hexagonal YHg₃ (10-10) (space group #194), 11.3 Å film; HSE06; work function 3.55 eV
monoclinic MnSbTe (001) (space group #14), 5.9 Å film; PBEsol; work function 4.43 eV
Pd2Ga2Al (space group P-3m1), (10-10) surface, 11.0 Å film; HSE06; work function 4.64 eV
LaRhGa (space group P4/nmm), (100) surface, 10.7 Å film; PBEsol; work function 3.30 eV
tetragonal MgY₂Au (110) (space group #123), 12.9 Å film; r2SCAN+D3(BJ)-ATM; work function 3.59 eV
tetragonal Fe₂PtAu (110) (space group #123), 7.6 Å film; PBEsol; work function 5.01 eV
orthorhombic NbTe₅ (space group #63), sheet, 1 layer; r2SCAN+D3(BJ); work function 4.18 eV
tetragonal NbRh₈ (110) (space group #139), 11.4 Å film; r2SCAN+SOC; work function 4.77 eV